Formula  Symmetry  System  Theory  Remark  Result
ZnAu2F8  P21/c  Ga substituting for Zn, 1 in 4  r2SCAN meta-GGA  -  net spin magnetization integrated over the cell 0.999 μ_B; maximum local spin moment 0.116 μ_B
Li7O6Ta  R3, No. 146  Ge replacing Ta, 1-in-4 replacement  DFT-LDA  -  net spin magnetization integrated over the cell 1 μ_B; maximum local spin moment 0.160 μ_B
BiO4Ta  P-1, No. 2  Pt replacing Bi (site 2 of 2), 1-in-4 replacement  PBEsol+SOC  doubtful: the moment doesn't fit the electron count, so bands are partly filled on this k-mesh  net spin magnetization integrated over the cell 0.565 μ_B; maximum local spin moment 0.267 μ_B; largest orbital moment magnitude on any atom 0.221 μ_B
Mg2O4Si  P-3m1, No. 164  C replacing O (site 1 of 2), 1-in-24 replacement  optB86b-vdW  -  net spin magnetization integrated over the cell 2 μ_B; maximum local spin moment 0.783 μ_B
Mg25Mn2Se27  I-4m2, No. 119  middle pair  HLE16  -  net spin magnetization integrated over the cell 10 μ_B; maximum local spin moment 4.576 μ_B
Mg2PN3  Cmc21  B substituting for P, 1 in 6  r2SCAN meta-GGA  -  net spin magnetization integrated over the cell 1.999 μ_B; maximum local spin moment 0.473 μ_B
K3NO3  I4cm  Sr substituting for K (6-fold site), 16.7% Sr  TASK  -  net spin magnetization integrated over the cell 1.004 μ_B; maximum local spin moment 0.263 μ_B
HfTi2SiO8  Cmm2  V substituting for Ti (site 2 of 2), 1 in 4  DFT (PBEsol)  -  net spin magnetization integrated over the cell 1 μ_B; maximum local spin moment 0.749 μ_B
KInW2O8  P-3m1  neutral K interstitial, 36-atom cell  DFT-LDA  doubtful  net spin magnetization integrated over the cell 0.479 μ_B; maximum local spin moment 0.040 μ_B
La2O6RuSr  R-3, No. 148  N replacing O, 1-in-24 replacement  r²SCAN+rVV10  -  net spin magnetization integrated over the cell 9 μ_B; maximum local spin moment 1.469 μ_B
Mn3Se4Te2  P3m1, No. 156  P replacing Se (site 3 of 4), 1-in-16 replacement  HSE06 hybrid DFT  -  net spin magnetization integrated over the cell 37.3 μ_B; maximum local spin moment 3.903 μ_B
Ba2HO6Os  Cm, No. 8  neutral O vacancy (site 1 of 5), 30-atom simulation cell  r²SCAN+rVV10  not the ground state  net spin magnetization integrated over the cell 3 μ_B; maximum local spin moment 0.434 μ_B
chalcopyrite MgSiAs2  I-42d  Pd substituting for Si, 1 in 16  TASK  -  net spin magnetization integrated over the cell 1.989 μ_B; maximum local spin moment 0.524 μ_B
O5Ta2  Cmmm, No. 65  Mo replacing Ta, dopant: Mo, 12.5%  MGGAC  -  net spin magnetization integrated over the cell 1.004 μ_B; maximum local spin moment 0.855 μ_B
AgBaS2SeY  Cmcm, No. 63  As replacing Se, 1-in-6 replacement  r2SCAN meta-GGA  doubtful  net spin magnetization integrated over the cell 0.996 μ_B; maximum local spin moment 0.250 μ_B
hexagonal InNi3  -  Zr replacing In, 1-in-6 replacement  HSE12  doubtful  net spin magnetization integrated over the cell 11.18 μ_B
Ba2LaRuO6  R-3  W substituting for Ru, 1 in 4  DFT (PBEsol)  not the ground state  net spin magnetization integrated over the cell 8 μ_B; maximum local spin moment 1.513 μ_B
BrCuH6N2  C2/c, No. 15  Te replacing Br, dopant: Te, 16.7%  rVV10  -  net spin magnetization integrated over the cell 1 μ_B; maximum local spin moment 0.211 μ_B
AtOTl3  P6_3/mmc, No. 194  neutral At vacancy, 30-atom simulation cell  HSE06 hybrid DFT  doubtful  net spin magnetization integrated over the cell 1 μ_B
alpha-MoO3  Pnma  Fe substituting for Mo, 25% Fe  EV93  -  net spin magnetization integrated over the cell 2.005 μ_B; maximum local spin moment 1.327 μ_B
F5NiRb2  P4/mmm, No. 123  Ba replacing Rb, 1-in-8 replacement  r²SCAN+rVV10  -  net spin magnetization integrated over the cell 5 μ_B; maximum local spin moment 1.144 μ_B
SbTe  P-3m1, No. 164  Pd replacing Sb (site 2 of 3), 1-in-24 replacement  rVV10  doubtful  net spin magnetization integrated over the cell 1.046 μ_B
FeLiO4P  Cmcm, No. 63  Cr replacing Fe, 1-in-4 replacement  DFT (PBEsol)  doubtful: the moment doesn't fit the electron count, so bands are partly filled on this k-mesh  net spin magnetization integrated over the cell 15.29 μ_B; maximum local spin moment 3.417 μ_B
ScCu4Ga3O8  P2/m  Cd substituting for Ga (site 3 of 3), 1 in 6  AK13  -  net spin magnetization integrated over the cell 1 μ_B; maximum local spin moment 0.127 μ_B